Calculated properties

| crystal | symmetry | functional | remark | highest-frequency Γ mode without LO–TO splitting [1/cm] |
|---|---|---|---|---|
| ScPSe4 | C2/m | r²SCAN+rVV10 | without LO-TO splitting | 454 |